Simulation summary

* Ti(cyclo[CCHCHCHCH])Cp adsorbed on Si-terminated TiSi(210) (axes b < c < a): rev-vdW-DF2 (remark: this method missed its lab check) formation energy referenced to solid Ti and gas-phase CH4 and H2 8.88 eV